[hybrid DFT (HSE06)] H interstitial defect near the HfO2–GaAs(110) interface, 0.0 Å into the GaAs from interface 2, the lower (110) face of GaAs against HfO2, bonded to 1 H at charge +1, bonded to 1 Hf at charge -1 (remark: one site in one model; a metastable level; the defect moves or rebonds away from this site; this method missed its lab check): E(0/-1) − EV, with EV of GaAs = 0.53 eV, conduction band minimum of GaAs minus the (0/-1) charge transition level = 0.72 eV, 0/-1 trap level above the valence band edge of amorphous HfO2 = 3.63 eV, EC − Et (0/-1, a-HfO2) = 1.92 eV